Simulation summary

r2SCAN on HSE06 geometries gives Fe replacing Ti in rutile TiO2 (charge +1, spin 3/2, about C2v symmetry, nucleus: O with 3 Ti at 1.92 to 2.03 Å, 3.54 Å from the atom with the most spin, mean of 2 alike) (remark: this charge is never the stable one; the ground state is unsure) a net spin on the atom (in its Voronoi cell) of 0.006 electrons. r2SCAN+rVV10 gives a rearranged form of amorphous Al2O3 with OH, after adsorbing 7.2 HCl per nm² (1.11 nm² cell) (remark: a rebuilt layer, which a real surface needn't reach; one patch of a glass that a learned potential made) a mean Bader charge before the modification (surface O bonded to 1 H of the added atoms) of -1.62 e, a mean Bader charge after the modification (surface O bonded to 1 H of the added atoms) of -1.47 e, a mean length of the intact back bonds to Al before the modification (surface O bonded to 1 H of the added atoms) of 1.828 Å and a mean length of the intact back bonds to Al after the modification (surface O bonded to 1 H of the added atoms) of 1.821 Å. RPBE//rev-vdW-DF2 gives SiH3CH3_ads on molybdenum (110) (remark: the same calculation in rev-vdW-DF2 missed its lab check on binding energies; some starts fell apart, so it may be short-lived) a harmonic free energy of adsorption at 10 Pa (200 °C) of -0.02 eV, a harmonic free energy of adsorption at 10 Pa (300 °C) of 0.24 eV and a harmonic free energy of adsorption at 10 Pa (400 °C) of 0.49 eV. r2SCAN-D4/SMD//B3LYP-D4 predicts that the reaction of the HF2⁻ anion with Ge(GeH3)(SiH3)(OH)–SiH3 (model compound for SiGe) that cleaves the Ge–Si linkage in water (microsolvated by 3 additional H2O, c(etchant) = 1 mol/L, direct path without an adduct) (remark: this method missed its lab check; no saddle was found, so a constrained structure stands in for it) has a Gibbs energy of the first transition state relative to the separated reactants (Ge-F forms and Ge-Si breaks, 25 °C) of 142.2 kJ/mol. harmonic transition-state theory on optB88-vdW//rev-vdW-DF2 predicts that loss of one H atom from adsorbed CH2NH to the surface, forming CHNH* and H*, on Al-terminated CuAl2(001) (θ phase) (remark: the same calculation in rev-vdW-DF2 missed its lab check on barriers) has a log10 of the forward rate constant in s⁻¹ (200 °C) of 0.0, a log10 of the forward rate constant in s⁻¹ (300 °C) of 2.4, a log10 of the forward rate constant in s⁻¹ (400 °C) of 4.0, a log10 of the backward rate constant in s⁻¹ (300 °C, per site at unit coverages) of 7.3 and a log10 of the reaction probability per collision from the gas (300 °C) of 0.0. PBE0-D3(BJ)//ωB97X-D3(BJ) gives the unimolecular gas-phase decomposition of Mg(O2CH)2 to Mg(O2CH) + O2CH (remark: not checked against measurements) a bond dissociation energy at 0 K of 5.36 eV. PBEsol (partly with r2SCAN force constants) + T-matrix and Boltzmann transport gives Sb replacing Al in wurtzite AlN (space group P63mc) (+2 charge state, 1 × 10²⁰ defects per cm³, excluding scattering by free carriers, isotropic average) (remark: the same calculation in r2SCAN missed its lab check on dopants that give free carriers; the defect's scattering is probably a little low) a lattice thermal conductivity at 300 K (free paths limited by boundaries to 20 nm) of 27.1 W/(m K), a lattice thermal conductivity at 300 K (free paths limited by boundaries to 100 nm) of 53.1 W/(m K) and a lattice thermal conductivity at 300 K (free paths limited by boundaries to 1000 nm) of 79.6 W/(m K). r2SCAN+rVV10 gives a C atom (bonded to 3 H and C; C-C 1.53 Å) of intact adsorbed SiMe3(NEt2) on Ru(0001) slab with an ordered (2×2) overlayer of O adatoms in threefold hcp positions (¼ monolayer) (adsorption density 0.99 nm⁻²) a shortest bond length C-H of 1.09 Å, a longest bond length C-H of 1.12 Å and a height above the adsorbate-free surface's top heavy atom of 1.7 Å. harmonic transition-state theory on RPBE//rev-vdW-DF2 gives the surface reaction SiH2_ads → SiH_ads + H_ads on single-crystal Rh(111) (remark: a bond is so stretched that an adsorbate may be little more than its pieces; further bonds break past the saddle) a log10 of the forward rate constant in s⁻¹ (200 °C) of 12.9, a log10 of the forward rate constant in s⁻¹ (300 °C) of 12.9 and a log10 of the forward rate constant in s⁻¹ (400 °C) of 12.9. ωB97X-D3(BJ) predicts that the gas-phase abstraction Rh(cod)Cp + H → Rh(cyclo[CH2CH2CHCHCH2CHCHCH])Cp + H2 (cod: 1,5-cyclooctadiene) has a C-H distance (reacting bond in the first reactant) of 1.10 Å, a C-H Mayer bond order (reacting bond in the first reactant) of 0.93, a Hirshfeld charge on the Rh in the first reactant of 0.35 e and a Hirshfeld charge on the C at the reaction site in the first reactant of -0.08 e. DD-r2SCAN predicts that Y on Si's site in beta-Si3N4 (space group P63/m) (in its lowest form at each charge) (remark: not checked against measurements) has a transition level above valence band (0/-1) of 1.21 eV, a pressure coefficient of the transition level's height above the valence band (0/-1) of 0 meV/GPa and a pressure coefficient of the transition level's depth below the conduction band (0/-1) of 14 meV/GPa. HSE06 ΔSCF on r2SCAN+rVV10 geometries gives a Hf atom (in C9H17HfN2; bonded to 2 N and 5 C, and to O of the surface) of the adsorbed product of the step O-H* + HfCp(NMe2)3 → O-Hf(C5H5)(NMe2)2* + HNMe2 on α-cristobalite SiO2(101) surface with 4.9 single silanol groups per nm² (adsorption density 0.61 nm⁻²) (remark: its lab check passed, but had no case like this; its calibration, in a metal, may not carry over; the product may have lower forms; less sure for a transition metal in a compound) a core-level Hf 4f7/2 binding energy (from the vacuum level of the adsorbate-free surface, calibrated to one measured line) of 21.27 eV. ωB97M-V//ωB97X-D3(BJ) gives gaseous CH2 (name: methylene) an adiabatic ionization energy of 10.28 eV and an adiabatic electron affinity of 0.65 eV. harmonic transition-state theory on rev-vdW-DF2 predicts that the reaction SiN(CH3)2* + H* → HN(CH3)2* + Si* on Si-terminated tetragonal MoSi2(112) (remark: this method missed its lab check on barriers; the saddle is only one stage's, and another may be higher; DFT didn't follow the whole path) has a log10 of the forward rate constant in s⁻¹ (200 °C, per site at unit coverages) of 2.1, a log10 of the forward rate constant in s⁻¹ (300 °C, per site at unit coverages) of 4.1, a log10 of the forward rate constant in s⁻¹ (400 °C, per site at unit coverages) of 5.4 and a log10 of the backward rate constant in s⁻¹ (300 °C, per site at unit coverages) of 3.9. DFT (LDA) predicts that m-phase Hf0.5Zr0.5O2 (P21/c), uncompensated V_O site fraction 1.56% (lattice-matched to the polar phase's (111) plane under -2% biaxial strain, own minimum-energy orientation, cation disorder from a single Hf16Zr16O63 SQS) (remark: not checked against measurements; the monoclinic phase is strongly distorted) has a shortest edge of the pseudocubic cell of 4.995 Å, a middle edge of the pseudocubic cell of 5.114 Å and a longest edge of the pseudocubic cell of 5.285 Å. RPBE//r2SCAN+rVV10 gives the reaction O-H* + O-Sn(NMe2)3* → (O)2Sn(NMe2)2* + HNMe2 (later ligand exchange; following O-H* + Sn(NMe2)4 → O-Sn(NMe2)3* + HNMe2; the grafted Sn is bonded to one O and one OH of the surface) on hydroxylated wurtzite ZnO(0001), with 5.6 bridging OH per nm² (1.08 nm² cell) (remark: not checked against measurements; the polar slab has an unscreened field) a reaction energy (to the separated products) of -0.95 eV, a reaction energy (to the adsorbed products, before desorption) of -0.78 eV and a desorption energy of the gaseous product of -0.17 eV. HSE06 (partly with r2SCAN force constants) + T-matrix and Boltzmann transport predicts that P replacing Hf in monoclinic HfO2 (space group P21/c) (off-centre P configuration, q = +1, n_def = 1 × 10^20 cm^-3, phonon–electron scattering omitted) (remark: the same calculation in r2SCAN missed its lab check on dopants that give free carriers; the defect's scattering is probably a little low; the host's anharmonic force constants fit less well than usual) has a mean phonon-defect scattering rate from the force-constant change alone (1.5 THz) of 29 ns⁻¹, a mean phonon-defect scattering rate from the force-constant change alone (2 THz) of 110 ns⁻¹, a mean phonon-defect scattering rate from the force-constant change alone (3 THz) of 130 ns⁻¹, a mean phonon-defect scattering rate from the force-constant change alone (4 THz) of 120 ns⁻¹, a mean phonon-defect scattering rate from the force-constant change alone (6 THz) of 130 ns⁻¹ and a mean phonon-defect scattering rate from the force-constant change alone (8 THz) of 180 ns⁻¹. HISS predicts that interstitial Co in diamond cubic Si (space group Fd-3m) (net spin 2 μB at charge +1 and 1 μB at charge 0) (remark: the spin is unsure; one charge would lose its carrier to a band; this method missed its lab check) has a transition level above valence band (+1/0) of 1.51 eV and a transition level below conduction band (+1/0) of -0.09 eV. Measurements on Si (Fd-3m) find a defect level above the valence band of 0.31 eV (for Co, donor, assigned to interstitial Co, site assignment unconfirmed). transition-state theory on optB88-vdW//r2SCAN+rVV10 gives the reaction Hf(OiPr)4 → Hf(OiPr)3* + OiPr* (Hf(OiPr)4 = tetraisopropoxohafnium) at a full inhibitor layer of butanethiol (bound by BuSH → C4H9S* + ½ H2; 6.1 per nm²) on clean Cu(111) surface (lateral cell area 1.48 nm², under 10 Pa of gas) (remark: not checked against measurements; a structure isn't fully relaxed; a surface atom is drawn up, over an unknown barrier; from a constrained structure, not a true saddle; its electronic state is in doubt; with estimated vibrations) a log10 of the rate constant of the reaction from the adsorbed state in s⁻¹ (250 °C) of -26.5. HSE06 on r2SCAN geometries predicts that an O atom (of a hydroxyl; neighbours Ga at 2.02 Å (which has 5 O), Ga at 2.08 Å (4 O), Zn at 2.10 Å (5 O); H at 0.971 Å; 0.97 Å from the defect) at an O vacancy holding two H (charge +2; as one H on metal and a hydroxyl; the missing O was bonded to 1 In and 2 Ga; nearest metals Ga at 1.9 Å, Ga at 2.1 Å, In at 2.3 Å, Zn at 2.9 Å and Zn at 3.1 Å) in amorphous InGaZnO4 (remark: such values missed their lab check; a learned potential made the glass; includes a lasting rearrangement of the glass) has a quadrupole coupling C_Q of ¹⁷O of -6.03 MHz and a field-gradient asymmetry η of 0.28. scalar-relativistic LDA predicts that the Ge + Sr system (two neutral atoms in free space) (most stable electronic state found, E = 0 for the dissociated atoms) (remark: not checked against measurements) has an interaction energy (2.2 Å apart) of 0.188 eV, an interaction energy (2.4 Å apart) of -0.949 eV and an interaction energy (2.6 Å apart) of -1.650 eV. RPBE//rev-vdW-DF2 predicts that adsorbed layer of I atoms on Al/Sc-terminated Al3Sc(111) (in-plane cell area 1.16 nm²) (remark: not checked against measurements) has a mean formation energy per adsorbate (6.0 per nm², against I2(g)) of -1.23 eV, a mean formation energy per adsorbate (6.9 per nm², against I2(g)) of -1.13 eV and a mean formation energy per adsorbate (7.7 per nm², against I2(g)) of -0.93 eV. HSE06 on r2SCAN geometries predicts that an O atom (bonded to 3 Ga at 1.85 to 1.99 Å) (the higher in coupling of 2 such) in In-Ga-Zn oxide (amorphous, 2:2:1 metal atomic ratio) (quenched structure 7, no defects) (remark: such values missed their lab check; a learned potential made the glass) has a quadrupole coupling C_Q of ¹⁷O of 5.92 MHz. CCSD(T)//ωB97X-D3(BJ) gives the gas-phase ion-pair formation e⁻ + SnOCl → SnO⁺ + Cl⁻ + e⁻ (remark: not checked against measurements) a thermochemical threshold energy at 0 K of 7.94 eV. HSE06-D3(BJ)//r2SCAN+rVV10 gives the reaction Hf* + 4 F* → Hf vacancy + HfF4(g) at a top Hf atom (originally bonded to already come out onto the surface, 6.3 Å from its site, and has 6 F) on fluorinated (-111) surface of monoclinic HfO2 with 18.3 F atoms per nm² (restructured surface, 1.31 nm² supercell) (remark: not checked against measurements; the surface has many rebuilt forms, and lower ones may exist; the surface is metastable, as it has a lower form) a desorption energy of the etch product of 2.64 eV. r2SCAN on r2SCAN+rVV10 geometries gives a C atom (in CO; bonded to O, and to Al of the surface) of the adsorbed product of the step Mo(CO)6 → Mo(CO)5* + CO* on clean Al(111) surface (adsorption density 0.91 nm⁻²) (remark: the product may have lower forms) a Bader charge of C (ground state) of 0.66 e, a Bader charge of C (with the core hole, counting its charge) of 0.00 e and an adsorbate's gain of Bader electrons with the core hole (which overstates the charge transfer) of 1.11. r2SCAN+rVV10 predicts that the reaction In-O + HF → In-F + H-O of one molecule with one In-O bond in In2O3 glass (at one 2.18 Å bond picked as typical, with the attacked In bonded to 6 O, and the leaving O to 4 In at angles of 102°, 104° and 128° to the bond, before the molecule comes) (remark: a learned potential made the glass) has a Bader charge of the attacked In of 1.93 e and a Bader charge of the leaving O of -1.27 e. ωB97X-D3(BJ) gives the gas-phase ligand exchange TiF4 + Al(CH3)2Cl → TiClF3 + Al(CH3)2F a Ti-Cl distance (new bond in the first product) of 2.17 Å, a Ti-Cl Mayer bond order (new bond in the first product) of 1.12, a Hirshfeld charge on the Ti in the first product of 0.74 e, a Al-F distance (new bond in the second product) of 1.67 Å, a Al-F Mayer bond order (new bond in the second product) of 1.06 and a Hirshfeld charge on the Al in the second product of 0.65 e. r2SCAN-D4//ωB97X-D3(BJ) gives the gas-phase dissociative ionization e⁻ + GeCl3(OMe) → GeCl3⁺ + OCH3 + 2 e⁻ (remark: not checked against measurements) a thermochemical threshold energy at 0 K of 11.94 eV. r2SCAN+rVV10 gives a C atom (bonded to 2 O and C, and to W of the surface) of intact adsorbed EtCOOH on bare W(110) (coverage 0.88 per nm²) a shortest bond length C-O of 1.45 Å, a longest bond length C-O of 1.47 Å, a bond length C-C of 1.51 Å, a bond length C-W (to the surface) of 2.20 Å and a height above the adsorbate-free surface's top heavy atom of 2.0 Å. DFT (r2SCAN) gives an O vacancy near the interface in Hf0.5Zr0.5O2/SiO2/Si(001) (1.8 Å into the amorphous Hf0.5Zr0.5O2 from interface 3, the second interface of SiO2 with Hf0.5Zr0.5O2, at a site bonded to 1 Hf + 1 Si, Fermi level at the VBM of Si, against O2 molecules) (remark: one site in one model; not checked against measurements) a formation energy (charge 0) of 5.53 eV. DFT (LDA) gives ML GeS (structure type: SnS) (at -2% strain along the armchair axis with the other axis held, in a form with the polar displacement turned along the zigzag axis, on the polar form's lattice) (remark: not checked against measurements) an energy relative to the polar form of 39.83 meV per 4-atom cell.